- HgCd₃S₃Se (P3m1): DFT-r2SCAN bulk elastic modulus 59 GPa
- alpha-Sn, under 6 GPa pressure: DFT-PBEsol lattice parameter a 6.303 Å, mass density 6.297 g/cc, average nearest-neighbor distance 2.729 Å, shortest bond length from Sn to its first coordination sphere 2.729 Å, distance from tin to the furthest atom in its first coordination sphere 2.729 Å, ΔV/V -10.45 % [measured: Sn (grey tin, Fd-3m) at ambient pressure: density = 5.75 g/cm³ (293 K); Sn (grey, Fd-3m) at ambient pressure: a = 6.49 Å (293 K)]
- Sr₂InMnO₅F (Pmmm): DFT-PBEsol (remark: not the ground state) Debye temperature from elastic constants 500.6 K
- ZnSiO₃ (R32), [11-20] axis strained uniaxially by +1.5%: MACE-MPA-0 (machine-learned potential) total energy per atom referenced to zero strain 1.075 meV/atom, uniaxial normal stress (compression negative) 2.471 GPa
- Sr₂HfSnO₆ (I4/m): DFT-r2SCAN electron band mass 0.39 m₀
- Hg3Al (I4/mmm): DFT-PBEsol DOS near EF (about ±0.2 eV) 0.336 states/eV per atom, average Fermi velocity 12.62 10⁵ m/s
- CdAs₂SnS₆, nanosheet: DFT-PBE conduction band minimum below the vacuum level 4.57 eV
- PbSrTiSnO₆ (P4/mmm): DFT-PBEsol atomic volume 12.7 Å³ per atom
- Pb₄SSe₃ (P4/mmm), [001] axis strained uniaxially by -4.5%: DFT-PBE uniaxial normal stress (compression negative) -7.127 GPa
- Ge₉SnSi₂ (Cm), [010] axis strained uniaxially by +3%: DFT-r2SCAN distance from tin to the furthest atom in its first coordination sphere 2.611 Å, mean lateral strain ε_lat -0.521 %
- HfZr₃Se₈ (P-3m1), biaxially strained by +1.5% in the (0001) plane: PBE+D3(BJ) atomic volume 24.9 Å³ per atom
- MgZnP₂C₂ (Pmm2): DFT (LDA) (remark: doubtful) DOS near EF (about ±0.2 eV) 0.242 states/eV per atom
- BaPbHf2O6 (P4/mmm), +1.8% shear strain between [100] and [001]: DFT-PBEsol total energy per atom referenced to zero strain 1.135 meV/atom, shearing stress 1.442 GPa
- In4GaP3As2 (R3m), -2.4% biaxial strain in the (0001) plane: PBE+D3 total energy per atom referenced to zero strain 12.15 meV/atom, mean biaxial stress (tension positive) -3.178 GPa
- ZnTeO4 (F-43m): DFT-PBEsol vL (polycrystal) 5.221 km s⁻¹, shear sound speed (polycrystalline) 1.624 km s⁻¹, Debye temperature from elastic constants 185.3 K
- Sn₃SiC₂ (P3m1): r2SCAN+rVV10 atomic volume 18.7 Å³ per atom